Calculated properties

Compound & Space group & System & Functional & Remark & Result & experimental value \\
\hline
Hf$_{3}$MoSSe$_{5}$Te$_{2}$ & Pm & - & rVV10 & - & DOS near E$_{F}$ (about ±0.4 eV) 0.484 states/eV per atom; ΔH$_{mix}$ relative to Mo$_{4}$SSe$_{5}$Te$_{2}$ (Pm) and Hf$_{4}$SSe$_{5}$Te$_{2}$ (Pm) 26.89 meV atom⁻¹ & - \\
Rh2PdAuNi4Ge4 & I4mm & +0.8% biaxial strain in the (001) plane & DFT (PBEsol) & - & DOS near E$_{F}$ (about ±0.4 eV) 0.326 states/eV per atom; total energy per atom referenced to zero strain 1.431 meV atom⁻¹; direction-averaged in-plane stress σ$_{ip}$ (positive for tension) 2.100 GPa & - \\
W$_{2}$RhCuAl$_{8}$ & P312 & - & DFT (PBEsol) & - & DOS near E$_{F}$ (about ±0.4 eV) 0.510 states/eV per atom; G$_{VRH}$ 59.40 GPa; Hill-averaged Young's modulus 157.3 GPa; elastic stiffness coefficient c$_{11}$ 198.1 GPa; elastic stiffness coefficient c$_{12}$ 121.7 GPa; elastic stiffness coefficient c$_{13}$ 110.3 GPa & - \\
V$_{3}$Zn$_{6}$Al$_{2}$Ga & C2/m & - & DFT (LDA) & - & DOS near E$_{F}$ (about ±0.4 eV) 0.431 states/eV per atom & - \\
Mn$_{2}$Pt$_{3}$Cu & P4/mmm & - & BEEF-vdW & - & DOS near E$_{F}$ (about ±0.4 eV) 0.575 states/eV per atom; highest spin moment of any atom 3.739 μ_B & - \\
Zr$_{4}$Ta$_{4}$AgAu$_{3}$ & I4mm & - & SOGGA & - & DOS near E$_{F}$ (about ±0.4 eV) 0.808 states/eV per atom & - \\
LaO (lanthanum monoxide) & Fm$\bar{3}$m & - & HSEsol & doubtful & DOS near E$_{F}$ (about ±0.4 eV) 0.314 states/eV per atom & - \\
LaY$_{2}$Cd$_{3}$ & P$\bar{3}$m1 & - & WC & - & DOS near E$_{F}$ (about ±0.4 eV) 1.017 states/eV per atom & - \\
PtMn & P4/mmm & +0.8% uniaxial strain along [001] & DFT (r2SCAN) & doubtful: the run may have ended in a false, metastable or unconverged electronic or spin state & DOS near E$_{F}$ (about ±0.4 eV) 0.344 states/eV per atom; maximum phonon frequency at Γ (simulation cell) 219.2 cm^-1; highest spin moment of any atom 4.109 μ_B & unstrained PtMn (tetragonal, P4/mmm): ordered moment 4.3 μB (for Mn, 290 K) \\
Pt5Au4 & I4/mmm & - & DFT (r2SCAN) & - & DOS near E$_{F}$ (about ±0.4 eV) 0.816 states/eV per atom & - \\
CaY$_{2}$Ag$_{2}$Au & I4mm & - & DFT (LDA) & - & DOS near E$_{F}$ (about ±0.4 eV) 0.696 states/eV per atom & - \\
TaGaCo$_{2}$ & I4/mmm & - & DFT (PBEsol) & - & DOS near E$_{F}$ (about ±0.4 eV) 0.542 states/eV per atom; spin polarization P close to the Fermi level -6.53 %; maximum phonon frequency at Γ (simulation cell) 246.7 cm^-1; highest spin moment of any atom 0.981 μ_B & - \\
Hf$_{4}$Si$_{2}$AsPTe$_{4}$ & I$\bar{4}$2m & - & HSE12s & - & DOS near E$_{F}$ (about ±0.4 eV) 0.199 states/eV per atom & - \\
InAl$_{5}$P$_{4}$Sb$_{2}$ & P3m1 & - & PBEsol+D3(BJ) & - & DOS near E$_{F}$ (about ±0.4 eV) 0.110 states/eV per atom & - \\
TiWRhGa & Imm2 & - & HISS & - & DOS near E$_{F}$ (about ±0.4 eV) 0.952 states/eV per atom & - \\
rock-salt lutetium monoselenide & - & - & DFT (r2SCAN) & - & DOS near E$_{F}$ (about ±0.4 eV) 0.447 states/eV per atom; maximum phonon frequency at Γ (simulation cell) 187.6 cm^-1 & - \\
VAl$_{5}$ & P6$_{3}$22 & - & DFT (LDA) & - & DOS near E$_{F}$ (about ±0.4 eV) 0.615 states/eV per atom & - \\
Lu$_{3}$Bi$_{2}$SbO$_{6}$ & C2/m & - & DFT (PBEsol) & doubtful & DOS near E$_{F}$ (about ±0.4 eV) 0.186 states/eV per atom & - \\
rock-salt SbAl & - & - & DFT (PBEsol) & - & DOS near E$_{F}$ (about ±0.4 eV) 0.501 states/eV per atom; maximum phonon frequency at Γ (simulation cell) 211.8 cm^-1 & - \\
ZrTiCoPd & P4mm & - & DFT (PBEsol) & doubtful: it relaxed to a cell whose proportions differ from the given one's by over 8% & DOS near E$_{F}$ (about ±0.4 eV) 0.892 states/eV per atom & - \\
In$_{4}$NSb$_{3}$ & Pmm2 & - & hybrid DFT (HSE06) & doubtful: the k-mesh, or the interpolation on it, may be too coarse & DOS near E$_{F}$ (about ±0.4 eV) 0.093 states/eV per atom & - \\
LaYSc2Au4In4 & C2/m & - & DFT (r2SCAN) & - & DOS near E$_{F}$ (about ±0.4 eV) 0.550 states/eV per atom & - \\
CoNiCu10 & C2/m & - & DFT (LDA) & - & DOS near E$_{F}$ (about ±0.4 eV) 0.642 states/eV per atom; spin polarization P close to the Fermi level -32.58 %; highest spin moment of any atom 1.154 μ_B & - \\
CoCu$_{2}$ & P$\bar{3}$m1 & - & DFT (LDA) & - & DOS near E$_{F}$ (about ±0.4 eV) 0.862 states/eV per atom; spin polarization P close to the Fermi level -50.81 %; highest spin moment of any atom 1.401 μ_B & - \\
VHfWC$_{3}$ & P$\bar{3}$m1 & - & DFT (LDA) & - & DOS near E$_{F}$ (about ±0.4 eV) 0.412 states/eV per atom & - \\
Pd$_{9}$CdIn$_{2}$ & P$\bar{3}$m1 & - & MS-B86bl & - & DOS near E$_{F}$ (about ±0.4 eV) 0.831 states/eV per atom & - \\
IrSi2 & Pnnm & - & vdW-DF-cx & - & DOS near E$_{F}$ (about ±0.4 eV) 0.339 states/eV per atom & - \\
Ta$_{2}$GeP & Pc & - & hybrid DFT (HSE06) & - & DOS near E$_{F}$ (about ±0.4 eV) 0.404 states/eV per atom; maximum phonon frequency at Γ (simulation cell) 376.6 cm^-1 & - \\
CaYAu$_{2}$Li$_{2}$ & Cm & - & OFR2 & - & DOS near E$_{F}$ (about ±0.4 eV) 0.606 states/eV per atom; ΔH$_{mix}$ relative to CaAuLi (Imm2) and YAuLi (Imm2) -6.135 meV atom⁻¹ & - \\
WTi$_{5}$C$_{3}$N$_{3}$ & P4mm & - & DFT (LDA) & - & DOS near E$_{F}$ (about ±0.4 eV) 0.310 states/eV per atom & - \\
ordered Zr$_{0.25}$Ti$_{0.75}$Se$_{2}$ & R$\bar{3}$m & - & WC & - & DOS near E$_{F}$ (about ±0.4 eV) 0.298 states/eV per atom & - \\
Sc$_{4}$TiVNi$_{6}$ & C2/m & on the lattice of Sc4TiVPd6 & DFT (PBEsol) & - & DOS near E$_{F}$ (about ±0.4 eV) 1.015 states/eV per atom & - \\